DFT results

## RhWNb6 [I4/mmm]
HSE06 results
density of states within about 0.4 eV of the Fermi level: 0.572 states/eV per atom

## AgKO2 [Cmcm]
GGA-PBEsol results
volume: 18.7 Å³/atom

## Al3B2As5 [Imm2]
r²SCAN results
formation energy: -0.26 eV/atom

## ZrTaC2 [R-3m], neutral C vacancy (next to 6 Ta), 32-atom cell, from the pure elements
r²SCAN results
formation energy: 0.93 eV

## Cd2GeAs4 [Pnma]
HISS results
calculated widest gap near the Fermi level: 0.977 eV
calculated gap between filled and empty levels: 0.977 eV

## Ir4P3N5 [P1]
LDA results
remark: doubtful
hole mass (harmonic mean over directions): 0.454 m_e

## Si5Ge3C2 [Cm]
PET-OMAD-S (machine-learned potential) results
volume: 16.3 Å³/atom

## CdSbO2Cl [P2_1/m], (010) face, slab thickness = 6.0 Å
vdW-DF3-opt1 results
calculated smallest direct gap: 2.490 eV

## Zn3ZrY2 [P-3m1]
GGA-PBEsol results
density of states within about 0.4 eV of the Fermi level: 0.929 states/eV per atom

## AuNiSr2N [P4/mmm], neutral interstitial H (H_{i}), calculated in a cell of 30 atoms
r²SCAN results
largest shift of a host atom: 0.100 Å

## Sn4Tl4Ca4LiNa3 [P-43m]
HSE06 results
calculated band gap: 0.31 eV

## Al2SrAs2 [P6_3/mmc]
MACE-MPA-0 (machine-learned potential) results
shear modulus (Hill average): 39.70 GPa
Young's modulus (Hill average): 97.77 GPa
elastic constant C11: 109.4 GPa
elastic constant C12: 36.62 GPa
elastic constant C13: 35.82 GPa
elastic constant C33: 110.6 GPa

## RuUB4 [Cmmm], (010) face, slab thickness = 14.0 Å
HSE06 results
remark: doubtful: it includes the strain energy of another functional's geometry
surface energy: 3.05 J/m2

## MoTiN [P4/nmm], (100) face, slab thickness = 4.6 Å
r²SCAN results
surface energy: 2.90 J/m2

## potassium indium double tungstate (KInW2O8) [P-3m1], neutral interstitial H (H_{i}), calculated in a cell of 36 atoms
DD-r2SCANH results
calculated gap between filled and empty levels: 4.578 eV
net spin moment of the cell: 1 μB

## AuRuLa4 [C2/c], (110) face, slab thickness = 13.9 Å
r²SCAN results
density of states within about 0.2 eV of the Fermi level: 0.979 states/eV per atom

## ZnFeY2C [P4/mmm], Cu-on-Fe substitution (CuFe), sublattice concentration 1/6
GGA-PBEsol results
density of states within about 0.4 eV of the Fermi level: 0.550 states/eV per atom

## Ta2NbMoSe8 [Imm2], neutral Ta interstitial, 24-atom cell
HSE06 results
remark: doubtful: the cells may differ in a second way, such as a distortion that only some of them made, so their differences needn't come from the stated change
density of states within about 0.4 eV of the Fermi level: 0.307 states/eV per atom

## TmAgSe2 [P212121]
HSE06 results
net magnetic moment: 0.50 μB/atom

## Zn2RuSi [P6_3/mmc], (10-10) face, slab thickness = 6.9 Å
r²SCAN results
mean distance to the nearest neighbour: 2.399 Å
distance between the film's outermost nuclei: 5.434 Å
shortest distance between two atoms: 2.284 Å

## ScGeO [P4/nmm], Se-on-O substitution (SeO), sublattice concentration 1/8
LDA results
density of states within about 0.4 eV of the Fermi level: 0.233 states/eV per atom

## In5PtY3 [P-62m]
PET-OMat-S (machine-learned potential) results
volume: 24.5 Å³/atom

## Mo2TiZrC4 [C2/m], (010) face, slab thickness = 4.6 Å
v2-sregTM results
work function: 4.03 eV

## ZrCuSn [P-6m2], As substituting for Sn, 1 in 12
r2SCAN+SOC results
density of states within about 0.4 eV of the Fermi level: 0.423 states/eV per atom

## Nb2PtPd9 [P4/mmm]
r2SCAN+SOC results
density of states within about 0.4 eV of the Fermi level: 0.489 states/eV per atom

## honeycomb lithium iridate, Rh-on-Ir substitution (RhIr), sublattice concentration 1/6
GGA-PBEsol results
substitution energy: -0.22 eV

## Ga2Ni6N [Fm-3m]
MACE-MPA-0 (machine-learned potential) results
shear modulus (Hill average): 47.98 GPa
Young's modulus (Hill average): 131.3 GPa
elastic constant C11: 196.0 GPa
elastic constant C12: 150.3 GPa
elastic constant C44: 78.52 GPa
highest zone-centre vibration of the computed cell: 567.8 cm⁻¹

## In11ZnAs10Sb2 [Fmm2]
r²SCAN results
lattice constant a: 8.652 Å
lattice constant b: 8.701 Å
lattice constant c: 36.93 Å

## ZnPd2Sc3 [P4/mmm], (110) face, slab thickness = 9.3 Å
r2SCAN+SOC results
work function: 3.61 eV

## tetragonal BaO2 [I4/mmm], (100) surface, 15.1 Å film
GLLB-SC results
calculated band gap: 5.00 eV

## CdCaBaAs2 [Cmc2_1], (100) face, slab thickness = 8.8 Å
HISS results
electron affinity: 2.77 eV

## InBa2O3Br [P4/nmm], neutral missing O atom (VO) (next to 1 In), 28-atom cell, chemical potentials of the pure elements
MACE-MPA-0+D3(BJ) (machine-learned potential) results
formation energy: 4.85 eV